DFT results

The (010) face of MoW2Nb2 in Fmm2 (6.8 Å film) was studied in DFT-LDA, where its density of states within about 0.2 eV of the Fermi level equals 1.033 states/eV per atom. Within r2SCAN meta-GGA, the (110) surface of Mg3Sc4Hf in P4/mmm (9.1 Å film) is found to have a density of states within about 0.2 eV of the Fermi level of 1.170 states/eV per atom. Within r2SCAN meta-GGA, the (110) face of MoTaN in P4/nmm (8.7 Å film) is found to have a density of states within about 0.2 eV of the Fermi level of 0.422 states/eV per atom. Al3Ni7 in C2/m was studied in optPBE-vdW, where its density of states within about 0.2 eV of the Fermi level equals 0.682 states/eV per atom. Within DFT (PBEsol), the (110) face of Ba2As in Fm-3m (16.4 Å film) is found to have a density of states within about 0.2 eV of the Fermi level of 0.882 states/eV per atom. The (110) surface of V2Ru2Ga in Cmcm (11.9 Å film) was studied in r²SCAN+SOC, where its density of states within about 0.2 eV of the Fermi level equals 0.643 states/eV per atom. Within HISS, PdV in P4/nmm is found to have a density of states within about 0.2 eV of the Fermi level of 0.674 states/eV per atom. Within vdW-DF-cx, a thin (100)-oriented layer of Ni2Ca2Ge (about 9 Å thick (on the ordered crystal's own axes), with Ba for the outermost Ca) is found to have a density of states within about 0.2 eV of the Fermi level of 0.653 states/eV per atom. Within DFT (PBEsol), the (100) surface of Y2ZrAs3 in I4/mmm (8.0 Å film) is found to have a density of states within about 0.2 eV of the Fermi level of 0.392 states/eV per atom. The (010) face of MnBiSe3 in P21/m (7.3 Å film) was studied in DFT (PBEsol), where its density of states within about 0.2 eV of the Fermi level equals 0.425 states/eV per atom, its spin polarisation near the Fermi level equals -50.30 % and its largest spin moment on one atom equals 3.139 μB. Within HSE06 hybrid DFT, the (101) face of Mo4Ta5Hf in P4/mmm (6.3 Å film) is found to have a density of states within about 0.2 eV of the Fermi level of 0.869 states/eV per atom. Within HSE06 hybrid DFT, the (110) face of ZnCuPtTa in F-43m (13.0 Å film) is found to have a density of states within about 0.2 eV of the Fermi level of 0.415 states/eV per atom. The (100) surface of NaLi2CrO4 in I-42m (7.5 Å film) was studied in r2SCAN meta-GGA, where its density of states within about 0.2 eV of the Fermi level equals 0.311 states/eV per atom, its spin polarisation near the Fermi level equals 100 % and its largest spin moment on one atom equals 1.191 μB. Within SOGGA, the (100) face of Ni5Mg in Cmmm (10.7 Å film) is found to have a density of states within about 0.2 eV of the Fermi level of 1.467 states/eV per atom, a spin polarisation near the Fermi level of -67.48 % and a largest spin moment on one atom of 0.634 μB. Within BEEF-vdW, Zn2AuMg3 in P4/mmm is found to have a density of states within about 0.2 eV of the Fermi level of 0.311 states/eV per atom. The (001) surface of Te in Pm-3m (13.0 Å film) was studied in DFT-LDA, where its density of states within about 0.2 eV of the Fermi level equals 0.527 states/eV per atom. Within DFT (PBEsol), the (0001) face of Cu3Ni2Mg in R-3m (12.5 Å film) (remark: doubtful) is found to have a density of states within about 0.2 eV of the Fermi level of 0.732 states/eV per atom. The (100) face of CoNbP in Pnma (9.1 Å film) was studied in DFT (PBEsol), where its density of states within about 0.2 eV of the Fermi level equals 0.971 states/eV per atom. Al2Ni2PtRu in P4mm was studied in optB86b-vdW, where its density of states within about 0.2 eV of the Fermi level equals 0.876 states/eV per atom. The (100) face of MoTi3C4 in I4/mmm (6.4 Å film) was studied in DFT (PBEsol), where its density of states within about 0.2 eV of the Fermi level equals 0.209 states/eV per atom. A thin (110)-oriented layer of IrTiO4 (about 9 Å thick ({100} on the underlying tetragonal axes), with Se for the outermost O) was studied in rev-vdW-DF2, where its density of states within about 0.2 eV of the Fermi level equals 0.490 states/eV per atom. Within DFT (PBEsol), a (10-10) film of Ti2Rh3Cu (about 7 Å thick ({211} on the underlying cubic axes), with Au for the outermost Cu) is found to have a density of states within about 0.2 eV of the Fermi level of 0.759 states/eV per atom. The (110) face of Al3CuAg4 in P2/m (12.3 Å film) was studied in HSE06 hybrid DFT, where its density of states within about 0.2 eV of the Fermi level equals 0.246 states/eV per atom. Within DFT (PBEsol), a thin (110)-oriented layer of CoIr2 (about 9 Å thick ({100} on the underlying cubic axes), with Fe for the outermost Co) is found to have a density of states within about 0.2 eV of the Fermi level of 1.322 states/eV per atom, a spin polarisation near the Fermi level of -10.03 % and a largest spin moment on one atom of 2.628 μB.